Within LAK on r²SCAN geometries, an In atom (bonded to 6 O at 2.13 to 2.36 Å) in InGaZnO4 quenched into the amorphous state at 270 K ps⁻¹ (pristine, quenched model 7) (remark: such values missed their lab check, which had only other elements; a learned potential made the glass) is found to have a ¹¹⁵In NMR quadrupolar coupling parameter C_Q of -197 MHz.